{"compound": "VFeH", "space_group": "No. 51", "method": "DFT-r2SCAN", "D_calc [g/cm3]": 6.66, "energy relative to competing phases [meV per atom]": 139, "cohesive energy [eV/atom]": 3.96, "electronic DOS g(EF) [per eV per atom]": 0.45}
{"compound": "CaSnF6", "space_group": "No. 148", "method": "DFT-r2SCAN", "D_calc [g/cm3]": 3.28, "energy relative to competing phases [meV per atom]": -90, "cohesive energy [eV/atom]": 4.65}
{"compound": "K2BaCr2O8", "space_group": "No. 166", "method": "DFT-r2SCAN", "D_calc [g/cm3]": 3.68, "energy relative to competing phases [meV per atom]": -18, "cohesive energy [eV/atom]": 4.94, "experiment": "density = 3.65 g/cm³ (from specific gravity)"}
{"compound": "Rb2HfS3", "space_group": "C2/m", "method": "r2SCAN+rVV10", "D_calc [g/cm3]": 3.75, "energy relative to competing phases [meV per atom]": 101, "cohesive energy [eV/atom]": 4.56}